Simulation summary

According to hybrid DFT (HSE06), Na3Sr2CaAsSb2 [Amm2] has a mean separation ⟨d⟩ between calcium and its 11 closest neighbors of 3.527 Å.
According to r2SCAN+rVV10, PtTeO₃ [P2₁/m, no. 11] has an effective mass of electrons of 0.79 m_e.
At the DFT (r2SCAN) level, PtTe₅ [P1̄, no. 2] shows a density of states within about 0.4 eV of the Fermi energy of 0.361 states/eV per atom.
At the PET-OMat-S (machine-learned potential) level, CuLi₄Br₅ [R3m, no. 160] shows a bulk modulus of 23 GPa.
At the hybrid DFT (HSE06) level, AgAl₄ScSe₈ [R3m, no. 160] shows a highest Γ-point phonon frequency of the simulation cell of 378.4 cm^-1 and a mixing energy relative to Sc₅AgSe₈ and Al₅AgSe₈ in the F4̄3m structure of 14.03 meV per atom.
At the DFT-PBEsol level, LaLiNCl [R3m, no. 160] shows a stiffness matrix element C33 of 70.72 GPa, a stiffness matrix element C44 of 7.88 GPa, a ν_H of 0.361, an isotropic aggregate V_P of 4.033 km s⁻¹, a polycrystalline shear wave velocity of 1.880 km s⁻¹ and a θ_D from elastic constants of 234.1 K.
At the DFT (r2SCAN) level, VCsI₆ [C2/m, no. 12] (remark: doubtful: it relaxed to a cell whose proportions differ from the given one's by over 8%) shows a computed band gap E_g of 0.00 eV.
According to mBEEF, Hf₄CO₃ [P4/mmm, no. 123] has a density of states within about 0.2 eV of the Fermi energy of 0.385 states/eV per atom.
According to DFT (r2SCAN), α-VSr₂O₄ has a wavenumber of the lowest-lying optical phonon at the Brillouin zone centre (negative if imaginary) of 126.4 cm^-1.
At the PET-OMAD-S (machine-learned potential) level, Al₄NAs₃ [Amm2, no. 38] shows a mean atomic volume of 19.2 Å3/atom.
According to hybrid DFT (HSE06), LiGeNO [Pmmn, no. 59] has a formation enthalpy of -1.03 eV/atom.
According to DFT-PBEsol, TaZr₃C [Pm3̄m, no. 221] has a mean atomic volume of 18.3 Å3/atom.
According to DFT (r2SCAN), MgNaAsO₄ [I4̄, no. 82] (20 GPa) (remark: without LO-TO splitting) has an ω_max(Γ) of 901 cm^-1.
According to DFT (r2SCAN), BaSe₂S [P4̄2₁m, no. 113] ([100] axis strained uniaxially by -3%) has a mean atomic volume of 28.0 Å3/atom.
According to hybrid DFT (HSE06), TaCa₂RbO₅ [Immm, no. 71] has a computed band gap E_g of 4.80 eV.
According to hybrid DFT (HSE06), Ga₄SiO₈ [C2/m, no. 12] ((001) in-plane biaxial strain of +4.5%) has a computed band gap E_g of 3.89 eV.